DFT results

- a-Si3N4 slab terminated by NH2 (4.3 nm⁻²) and NH (4.3 nm⁻²), reaction [C4H7O2]* + MoCl5 → Cl* + [C4H7O2]MoCl4 at a full inhibitor layer of butanoic acid (bound by nPrCOOH + NH2* → C4H7O2* + NH3; 4.3 per nm²), 1.16 nm² supercell, gas pressure 10 Pa: transition-state theory on rev-vdW-DF2//r²SCAN+rVV10 (remark: not checked against measurements; a structure isn't fully relaxed; from a constrained structure, not a true saddle; its edge-sharing tetrahedra may be unusually reactive; its electronic state is in doubt; one patch of a glass that a learned potential made; other bonds change too; the slab has a lower form; with estimated vibrations) decadic logarithm of the rate coefficient in s⁻¹ for reaction out of the adsorbed state at 400 °C -20.9
- the Σ3 (22-1)/(001)[1-10] asymmetric tilt grain boundary in rock-salt TiN: r2SCAN meta-GGA closest N-N approach 2.86 Å, minimum N–Ti separation 1.97 Å, closest Ti-Ti approach 2.87 Å
- cubic diamond (C), Li interstitial (Li_i), N_defect = 1e20 cm^-3, charge state +1, free-carrier scattering omitted: r²SCAN + T-matrix and Boltzmann transport (remark: this method missed its lab check on dopants that give free carriers) mode-averaged phonon-defect scattering rate at 4 THz with only the interatomic force constants (IFCs) perturbed 0.038 ns⁻¹, mode-averaged phonon-defect scattering rate at 6 THz with only the interatomic force constants (IFCs) perturbed 0.20 ns⁻¹, mode-averaged phonon-defect scattering rate at 8 THz with only the interatomic force constants (IFCs) perturbed 0.66 ns⁻¹, mode-averaged phonon-defect scattering rate at 12 THz with only the interatomic force constants (IFCs) perturbed 3.5 ns⁻¹, mode-averaged phonon-defect scattering rate at 16 THz with only the interatomic force constants (IFCs) perturbed 12 ns⁻¹, mode-averaged phonon-defect scattering rate at 24 THz with only the interatomic force constants (IFCs) perturbed 49 ns⁻¹
- Si–O bond scission in adsorbed SiO on Mo(110) with a Si precoverage of 16.9 × 10^14 cm⁻², cell cross-section 1.12 nm^2: harmonic transition-state theory on rev-vdW-DF2 (remark: this method missed its lab check on clean surfaces' barriers; the barrier may be too high, as the path starts above the reactants' lowest state) log10(k1/s⁻¹), forward step, T = 200 °C 6.3, log10(k1/s⁻¹), forward step, T = 300 °C 7.4, log10(k1/s⁻¹), forward step, T = 400 °C 8.2, log10 of the reaction probability per gas-surface collision at 300 °C 0.0
- cleavage of the Si–Si bond in the Si cluster model SiH2(OH)-SiH(SiH3)2 by aqueous HF2⁻, 3 extra explicit H2O, [etchant] = 1 M, associative pathway: ωB97M-V/SMD//B3LYP-D4 (remark: this method missed its lab check; the change with temperature is unreliable) effective activation Gibbs energy at 80 °C (maximum rise above the lowest preceding minimum, reactants included) 60.4 kJ mol⁻¹, log10 of the reaction rate per bond in 1/s from the Eyring equation at 80 °C with 1 M etchant 3.9
- hexagonal WC, orientation-averaged, single crystal, diffuse surface scattering (p = 0): r²SCAN + a Boltzmann size-effect model (remark: not checked against measurements; its bulk resistivity comes from a calculation that missed its lab check) ρ(295 K) of a square wire, w = h = 5 nm 69.1 μΩ-cm, ρ(295 K) of a square wire, w = h = 10 nm 41.1 μΩ-cm, ρ(295 K) of a square wire, w = h = 20 nm 26.8 μΩ-cm, ρ(295 K) of a square wire, w = h = 50 nm 18.0 μΩ-cm
- amorphous Al2O3 with 7.2 OH per nm², carrying the product of Ru(dmbd)(CO)3 → Ru(dmbd)(CO)2* + CO, reaction Ru(dmbd)(CO)2* + H2 → RuH(CO)2(dmbd·H)*, 1.11 nm² cell, gas at 10 Pa: transition-state theory on ωB97M-V//r²SCAN+rVV10 (remark: not checked against measurements; a higher saddle may lie on the way; an unconfirmed saddle; from a constrained structure, not a true saddle; one patch of a glass that a learned potential made; the slab has a lower form) decadic logarithm of the rate coefficient in s⁻¹ for reaction out of the adsorbed state at 250 °C 0.4
- 4H-SiC in P63mc, Fe interstitial (Fe_i), 4H structure, charge state +2, defect density 1e20 cm^-3, 300 K, BTE-RTA, electron-phonon scattering not included: PBEsol (partly with r²SCAN force constants) + T-matrix and Boltzmann transport (remark: the same calculation in r2SCAN missed its lab check on dopants that give free carriers; the defect's scattering is probably a little low) upper cutoff frequency for 50% of the cumulative phonon thermal conductivity 3.2 THz, mean free path below which phonons carry 50% of the heat 950 nm
- clean Cu(111) surface, intact adsorbed tricarbonyl(1,3-cyclohexadiene)ruthenium, 1.14 nm⁻² coverage: r²SCAN on r²SCAN+rVV10 geometries (remark: at best metastable, as a reacted form is lower) work function (WF) of the surface with the adsorbed species 3.66 eV
- initially bare InP(110), after adsorbing 2.0 HCl per nm², removal of one surface atom as InCl(g), 1.47 nm² cell: RPBE//r²SCAN+rVV10 (remark: not checked against measurements; an upper bound) lowest removal energy found among the sites, with any ligands supplied by the surface 1.62 eV
- Si-centred dangling bond with mixed Si₂O back-bonding near SiO2 on Si-strained Si0.75Ge0.25(001), 0.7 Å into the Si0.75Ge0.25 from interface 2, total charge 0, reaction: Si-H + H′2 → Si-H′ + HH′: r²SCAN+rVV10 (remark: one path at one site in one model; the products have a lower arrangement; the same calculation in HSE06 missed its lab check) product-state energy referenced to the isolated neutral passivated defect and gaseous H2 0.77 eV
- amorphous InGaO_x (In/Ga = 1/5), O atom (bonded to 3 Ga at 1.88 to 1.91 Å), non-defective cell, melt-quench realization 1: LAK on r²SCAN geometries (remark: such values missed their lab check; a learned potential made the glass) nuclear quadrupole coupling constant C_Q of ¹⁷O 5.73 MHz
- gas-phase reaction e + SbOCl3 → SbCl3 + O⁺ + 2e: CCSD(T)//ωB97X-D3(BJ) (remark: not checked against measurements) 0 K thermochemical threshold energy 15.96 eV
- wurtzite ZnO in P63mc, interstitial H, charge +1, no free-carrier scattering, 1e20 defects/cm³, 300 K, relaxation-time approximation: r²SCAN + T-matrix and Boltzmann transport (remark: this method missed its lab check on dopants that give free carriers; the defect's scattering is probably a little low; rough, as an atom is too loosely held to be harmonic) upper cutoff frequency for 50% of the cumulative phonon thermal conductivity 2.4 THz, mean free path below which phonons carry 50% of the heat 46 nm
- gaseous POF3, 10 Pa diluted in 100 Pa N2: unimolecular rate theory on CCSD(T)//PBE0-D3(BJ) (remark: the same calculation in ωB97M-V missed its lab check on main-group rates; the fastest channel needs a change of spin, so may be far slower) upper bound on the total one-step unimolecular decomposition rate constant, as log10(k/s⁻¹), at 100 °C -58.6, upper bound on the total one-step unimolecular decomposition rate constant, as log10(k/s⁻¹), at 200 °C -42.9, upper bound on the total one-step unimolecular decomposition rate constant, as log10(k/s⁻¹), at 300 °C -32.8, upper bound on the total one-step unimolecular decomposition rate constant, as log10(k/s⁻¹), at 400 °C -25.8
- amorphous GaZnO_x (Ga/Zn = 1/1), Zn atom (neighbours O at 1.87, 1.90 and 1.91 Å; nearest metal Ga at 3.03 Å; 2.11 Å from the defect) at an O vacancy (charge +1; the missing O was bonded to 1 Ga and 3 Zn; nearest metals Ga at 1.8 Å, Zn at 2.1 Å, Zn at 2.7 Å, Ga at 2.8 Å and Zn at 3.1 Å): r2SCAN meta-GGA (remark: a learned potential made the glass; this form is never the stable one in HSE06) s-channel spin population in the atom's projector augmented-wave sphere 0.000 electrons, p component of the local spin magnetization in the PAW sphere 0.006 electrons, nd↑ − nd↓ in the atom's PAW sphere 0.010 electrons
- cubic Si in Fd-3m, Sb substituting for Si at an intrinsic stacking fault (ISF) on (111), in the q = +1 charge state: r²SCAN (VASP) antimony Bader net charge at the nearest site to the fault plane -0.4 e, d_min(Sb–Si) at the site closest to the fault plane 2.563 Å, off-site shift Δr(Sb) at the site closest to the fault 0.01 Å, Bader charge of Sb far from the fault -0.4 e, smallest antimony–silicon separation well away from the fault 2.558 Å, off-site shift Δr(Sb) at a site remote from the fault 0.00 Å
- Hf0.5Zr0.5O2 (polar orthorhombic, No. 29) doped with V on 6.25% of cation sites and N on 3.12% of anion sites, mechanically free, single Hf15Zr15V2O62N2 SQS, monodomain, long axis as 1, polarization as 3, sign of P taken from the fluorite reference: DFT (PBEsol) (remark: not checked against measurements) elastic constant C44 79 GPa, elastic constant C55 72 GPa, elastic constant C66 113 GPa
- amorphous indium gallium zinc oxide with an atomic ratio of In:Ga:Zn = 2:1:1, In atom (bonded to 5 O at 2.08 to 2.29 Å), non-defective cell, melt-quench realization 5: HSE06 on r²SCAN geometries (remark: such values missed their lab check, which had only other elements; a learned potential made the glass) nuclear quadrupole interaction constant C_Q(¹¹⁵In) 123 MHz
- hexagonal La3HfSb5 in P63/mcm, cell and coordinates from the r²SCAN meta-GGA: LAK + Boltzmann transport with a constant mean free path (remark: the same calculation in r2SCAN missed its lab check; without dispersion, so weakly bound layers or chains may lie too far apart; may not be converged; so anisotropic that a polycrystal's value can lie far from the mean) low-field ordinary Hall constant at 295 K for a field applied along the a direction (positive if hole-like) 14.8 ×10⁻¹⁰ m³/C, low-field ordinary RH (295 K, H ∥ c) -4.12 ×10⁻¹⁰ m³/C, directional mean of the ordinary Hall coefficient for ωcτ ≪ 1 at 295 K (RH < 0 for electrons) 8.48 ×10⁻¹⁰ m³/C
- non-crystalline SiO2 with 4.1 surface OH groups per square nanometer, reaction [C2H3O2]* + Hf(MeCp)2Me(OMe) → Me* + [C2H3O2]Hf(MeCp)2(OMe) (Hf(MeCp)2Me(OMe) = methoxo(methyl)bis(methylcyclopentadienyl)hafnium) at a full inhibitor layer of acetic acid (bound by AcOH + OH* → C2H3O2* + H2O; 3.4 per nm²), less one molecule per cell,, simulation cell cross-section 1.45 nm²: r²SCAN+rVV10 (remark: an unconfirmed saddle; one patch of a glass that a learned potential made; the slab has a lower form) Bader atomic charge of the Si atom taking part in the reaction, at the transition state 3.29 e, Bader atomic charge of the O atom taking part in the reaction, at the transition state -1.45 e, Bader atomic charge of the Hf atom taking part in the reaction, at the transition state 2.37 e, Bader atomic charge of the C atom taking part in the reaction, at the transition state -0.56 e
- an isolated pair of neutral Ni and Zn atoms, lowest electronic state found, spin-unrestricted: scalar-relativistic r²SCAN Nα − Nβ at R = 0.25 Å 2, Nα − Nβ at R = 0.3 Å 2, Nα − Nβ at R = 0.35 Å 0.00, Nα − Nβ at R = 0.4 Å 0.00, Nα − Nβ at R = 0.45 Å 0.00, Nα − Nβ at R = 0.5 Å 0.00
- Pd3Ga7 in Im-3m, r2SCAN structure: r2SCAN meta-GGA resistivity–mean free path product, constant-λ approximation 17.5 ×10⁻¹⁶ Ω m²
- the reaction CH3CCH2* + O* → CH3CCH* + OH* on W(110): optB88-vdW//rev-vdW-DF2 (remark: the same calculation in rev-vdW-DF2 missed its lab check; a lower path, on which other bonds change too, may exist) E_act vs. separately adsorbed reactants 1.34 eV